Computed values

Compound & Symmetry & Case & Theory & Remark & Result & observed \\
\hline
InTaF6 & Fm-3m & - & GGA-PBEsol & - & enthalpy of formation -2.89 eV per atom & - \\
Y4HfZrN6 & C2/m & -3.6% biaxial strain in the (001) plane & HSEsol+SOC & - & calculated energy band gap 0.00 eV & - \\
FePd2Cu & P4/mmm & - & optPBE-vdW & - & net magnetic moment μ 0.88 μB per atom & - \\
1T-PtSe2 & P-3m1 & +1.5% shear strain between [11-20] and [0001] & HSE06+D3(BJ) & doubtful: it relaxed to a cell whose proportions differ from the given one's by over 8% & calculated energy band gap 0.00 eV & PtSe2 (1T, P-3m1): band gap = 0.62 eV (film, bilayer, scanning tunneling spectroscopy) \\
Sn2In2STe4 & P-3m1 & - & rVV10 & without LO-TO splitting & highest-frequency Γ mode without LO–TO splitting 172 1/cm & - \\
Ga5N2As3 & R3m & at 9 GPa & r2SCAN meta-GGA & - & lowest optical phonon frequency at Γ (imaginary shown as negative) 43.37 1/cm & - \\
In4GaAsSb4 & Imm2 & at 6 GPa & optB88-vdW & - & calculated energy band gap 0.00 eV & - \\
BaAlZn2Ga2 & P-3m1 & - & PET-OMat-S (machine-learned potential) & - & V/N 22.4 A^3/atom & - \\